{"formula": "tetragonal CaLa₅S₈", "sg": "I4̄", "case": "point defect Sr_La (site 1 of 2), sublattice concentration 1/10", "xc": "DFT-r2SCAN", "DOS within ~0.4 eV of EF [states/eV per atom]": 0.473}
{"formula": "orthorhombic V₁₅Co", "sg": "Cmmm", "case": "point defect Mn_V (site 2 of 7), 6.67% Mn doping", "xc": "DFT-r2SCAN", "unit-cell parameter a [angstrom]": 5.887, "b lattice parameter [angstrom]": 8.497, "c-axis lattice parameter [angstrom]": 8.147, "average of the 8 shortest interatomic distances from the doping site [angstrom]": 2.530, "ΔV/V (per-atom volumes) [%]": -1.796}
{"formula": "SrZn3", "sg": "Pmmn", "xc": "DFT-PBEsol", "remark": "without LO-TO splitting", "ω_max(Γ) [cm^-1]": 215}
{"formula": "Pb4SeTe3", "sg": "Cmmm", "case": "neutral Pb-on-Te antisite (site 2 of 2), 32-atom cell, from the pure elements", "xc": "DFT-PBEsol", "remark": "doubtful", "formation energy E_f [eV]": 2.2}
{"formula": "hexagonal Nb₃Se₄", "sg": "P6₃/m", "case": "point defect Te_Se (6-fold site), sublattice concentration 1/24", "xc": "GFN1-xTB (tight binding)", "DOS within ~0.4 eV of EF [states/eV per atom]": 0.995}
{"formula": "monoclinic HfZrS₂Te₂", "sg": "C2/m", "case": "freestanding sheet, 1-layer", "xc": "HSE06+D3(BJ)", "remark": "doubtful: it includes the strain energy of another functional's geometry", "formation energy from the elements [eV/atom]": -1.2}
{"formula": "rhombohedral Zn₇S₆Se", "sg": "R3m", "case": "neutral point defect V_S (site 2 of 6), 42 atoms/cell", "xc": "HISS", "computed width of the largest electronic gap close to EF [eV]": 2.803, "computed energy gap between occupied and unoccupied states [eV]": 2.803}
{"formula": "tetragonal Zr₂PdSb₃", "sg": "P4̄m2", "xc": "r2SCAN+SOC", "DOS within ~0.4 eV of EF [states/eV per atom]": 0.483}
{"formula": "UPd2Al3", "sg": "P6/mmm", "case": "neutral Pd-on-U antisite, 36-atom cell", "xc": "DFT-r2SCAN", "remark": "not the ground state", "DOS within ~0.4 eV of EF [states/eV per atom]": 0.606, "degree of spin polarisation around EF [%]": 32.93, "net μ_spin per cell [Bohr magnetons]": 13.19, "largest local magnetic moment (spin contribution) [Bohr magnetons]": 2.507}
{"formula": "Cd3STe2", "sg": "Imm2", "case": "(100) surface, 11.1 Å film", "xc": "PET-OMat-S+D3(BJ) (machine-learned potential)", "surface energy γ [J m⁻²]": 0.4}
{"formula": "Mn4AlGa3Ge4", "sg": "I4mm", "xc": "DFT-PBEsol", "V/N [Å³/atom]": 14}
{"formula": "orthorhombic Ta₄ReWMn₂", "sg": "Pmm2", "xc": "TPSS", "computed bandgap [eV]": 0.0}
{"formula": "pyrochlore lanthanum stannate", "case": "point defect Ta_La, sublattice concentration 1/8", "xc": "DFT-HSE06", "remark": "doubtful: the moment doesn't fit the electron count, so bands are partly filled on this k-mesh", "computed width of the largest electronic gap close to EF [eV]": 3.415, "computed energy gap between occupied and unoccupied states [eV]": 0.000, "net μ_spin per cell [Bohr magnetons]": 1.5, "largest local magnetic moment (spin contribution) [Bohr magnetons]": 0.788, "experiment": "undoped La2Sn2O7 (pyrochlore, Fd-3m): band gap = 4.5 eV"}
{"formula": "orthorhombic Pd₃CoPtNi₇", "sg": "Pmm2", "xc": "DFT-r2SCAN", "remark": "doubtful: the cell isn't fully relaxed", "V/N [Å³/atom]": 12}
{"formula": "Na2MgAlF7", "sg": "Imma", "case": "neutral F vacancy (next to 1 Al), 44-atom cell, from the pure elements", "xc": "DFT-r2SCAN", "formation energy E_f [eV]": 7.0}
{"formula": "trigonal HfPdNiAl", "sg": "P3̄m1", "xc": "DFT-r2SCAN", "unit-cell parameter a [angstrom]": 4.152, "c-axis lattice parameter [angstrom]": 8.330, "volumetric mass density [g/cm^3]": 9.897, "⟨dNN⟩ [angstrom]": 2.527, "smallest interatomic separation [angstrom]": 2.485}
{"formula": "rhombohedral Fr₃Cu₃As₂", "sg": "R3̄m", "case": "point defect C_As, sublattice concentration 1/8", "xc": "DFT-HSE06", "remark": "doubtful: it includes the strain energy of another functional's geometry", "substitutional energy [eV]": 4.5}
{"formula": "orthorhombic Ti₅TaAl₆", "sg": "Cmmm", "case": "point defect Zr_Ti (next to 8 Al, 1 Ta and 3 Ti), sublattice concentration 1/15", "xc": "r2SCAN+D3(BJ)-ATM", "substitutional energy [eV]": 0.1}
{"formula": "tetragonal Zr₂PtNi₃Si₄", "sg": "P4̄m2", "case": "neutral point defect Zr_Si (site 2 of 3), 40 atoms/cell", "xc": "DFT-HSE06", "DOS within ~0.4 eV of EF [states/eV per atom]": 0.361}
{"formula": "orthorhombic BaCu₂O₃", "sg": "Cmmm", "case": "neutral point defect V_O (3-fold site), 36 atoms per supercell, pure elements as reference", "xc": "DFT-r2SCAN", "formation energy E_f [eV]": 1.9}
{"formula": "trigonal ordered GaSe₀.₆₂₅S₀.₃₇₅", "sg": "P3m1", "xc": "HISS", "computed width of the largest electronic gap close to EF [eV]": 2.284, "computed energy gap between occupied and unoccupied states [eV]": 2.284}
{"formula": "monoclinic In₆NP₃As₂", "sg": "Pm", "case": "point defect Sn_In (site 2 of 6), sublattice concentration 1/12", "xc": "DFT-r2SCAN", "unit-cell parameter a [angstrom]": 7.148, "b lattice parameter [angstrom]": 4.132, "c-axis lattice parameter [angstrom]": 10.07, "average of the 4 shortest interatomic distances from the doping site [angstrom]": 2.579, "ΔV/V (per-atom volumes) [%]": 0.743}
{"formula": "cubic ordered Rb₀.₅K₀.₅Cl", "sg": "Fm3̄m", "xc": "DFT-r2SCAN", "unit-cell parameter a [angstrom]": 7.715}
{"formula": "orthorhombic SrMg₅Zn₂", "sg": "Immm", "xc": "HISS", "DOS within ~0.4 eV of EF [states/eV per atom]": 0.406}
{"formula": "trigonal Y₂H₂BrI₃", "sg": "P3m1", "xc": "r2SCAN+D3(BJ)", "unit-cell parameter a [angstrom]": 3.946, "c-axis lattice parameter [angstrom]": 15.11}
{"formula": "monoclinic ordered Sn₀.₁₈₇₅Ge₀.₈₁₂₅", "sg": "Cm", "case": "neutral point defect V_Ge (site 4 of 9), 32-atom supercell, Sn-rich conditions", "xc": "r2SCAN+SOC", "remark": "doubtful: it includes the strain energy of another functional's geometry", "formation energy E_f [eV]": 2.6}
{"formula": "orthorhombic RbInPo", "sg": "Cmcm", "case": "(001) facet, slab thickness = 11.0 Å", "xc": "TM", "EA [eV]": 2.8}
{"formula": "monoclinic RbHgBr₃", "sg": "C2/m", "xc": "PET-OMat-S (machine-learned potential)", "V/N [Å³/atom]": 41}
{"formula": "cubic Fe₂AlGe", "sg": "Fm3̄m", "case": "point defect Si_Ge, sublattice concentration 1/8", "xc": "r2SCAN+rVV10", "remark": "doubtful", "net μ_spin per cell [Bohr magnetons]": 2.385}
{"formula": "rhombohedral ZrSeHI", "sg": "R3m", "case": "freestanding sheet, 1-layer", "xc": "HSE12s", "computed bandgap [eV]": 2.6}
{"formula": "tetragonal La₂Pd₃InSn₄", "sg": "P4̄m2", "case": "neutral point defect V_Sn (site 3 of 3), 30 atoms per supercell, pure elements as reference", "xc": "WC", "remark": "doubtful: it includes the strain energy of another functional's geometry", "formation energy E_f [eV]": 1.2}
{"formula": "MgLa2Co2", "sg": "P4/mbm", "case": "(100) surface, 10.9 Å film", "xc": "DFT-PBEsol", "work function φ [eV]": 2.3}